DFT results

formula; method; remark; Allen–Feldman thermal conductivity κ_AF at T = 600 K [W/(m·K)]
amorphous 83ZrO₂–17Ta₂O₅ (mol%); r²SCAN+rVV10; "a learned potential made the glass; this method failed its lab check; its conductivities tend to be low"; 1.07